Formula & Space group & Case & Functional & Electron effective mass [electron masses] \\
\hline
AgAlTe2 & Pna21 & - & r2SCAN & 0.14 \\
Ge$_{2}$H$_{4}$O$_{2}$SSe & Pc & at a pressure of 2 GPa & HSE06+D3 & 0.76 \\